Crystal, Symmetry, System, Method, Remark, Result
WC-type NbN, P-6m2, "(11-20) surface, 5.9 Å film", r²SCAN, -, DOS near EF (about ±0.2 eV) 0.574 states/eV per atom
intermetallic NiZnAl2 (100) surface, P21/m, thickness t = 18.6 Å, BLYP, -, work function 3.40 eV
SnPb3S2Se2, -, atomically thin sheet, SCAN, doubtful, electron affinity (EA) 2.98 eV
Nb2S3Se, P3m1, "As-for-Se substitution, 1 of 4 replaced", PET-OMAD-S (machine-learned potential), doubtful: it includes the strain energy of another functional's geometry, ΔE_sub 1.44 eV